compound; theory; energy from the start [eV]
Si: the Si(001) surface with 3 Si added, structure c03ad1; PBEsol; 0.37
HfO2: the (−111) surface of monoclinic HfO2 with 3 F, 1 O and 2 H added, structure f59f0e; PBEsol; -1.02